Calculated properties

[binary-encounter-Bethe (BEB) theory on G0W0 levels//ωB97X-D3(BJ)] gaseous Se(OH)(OEt), name: ethoxo(hydroxo)selenium (remark: not checked against measurements): E(σ_max) for electron-impact ionization = 76 eV
[binary-encounter-Bethe (BEB) theory on G0W0 levels//ωB97X-D3(BJ)] gaseous PFBr, name: bromofluorophosphorus (remark: not checked against measurements): E(σ_max) for electron-impact ionization = 70 eV
[binary-encounter-Bethe (BEB) theory on G0W0 levels//ωB97X-D3(BJ)] gaseous BF(NH2)2, name: diaminofluoroborane (remark: not checked against measurements): E(σ_max) for electron-impact ionization = 88 eV
[binary-encounter-Bethe (BEB) theory on Hartree-Fock orbitals with an ωB97M-V threshold] gaseous Sb(NHMe)3, name: tris(methylamido)antimony (remark: not checked against measurements): E(σ_max) for electron-impact ionization = 73 eV
[binary-encounter-Bethe (BEB) theory on G0W0 levels//ωB97X-D3(BJ)] gaseous AsCl2(NiPr2), name: dichloro(diisopropylamino)arsine (remark: not checked against measurements): E(σ_max) for electron-impact ionization = 70 eV
[binary-encounter-Bethe (BEB) theory on G0W0 levels//ωB97X-D3(BJ)] gaseous BMe2(OSiH3), name: dimethyl(siloxy)borane (remark: not checked against measurements): E(σ_max) for electron-impact ionization = 73 eV
[binary-encounter-Bethe (BEB) theory on G0W0 levels//ωB97X-D3(BJ)] gaseous GaH2(PH3), name: dihydrido(phosphine)gallium (remark: not checked against measurements): E(σ_max) for electron-impact ionization = 60 eV
[binary-encounter-Bethe (BEB) theory on G0W0 levels//ωB97X-D3(BJ)] gaseous CH2=CHCN, name: acrylonitrile (remark: not checked against measurements): E(σ_max) for electron-impact ionization = 80 eV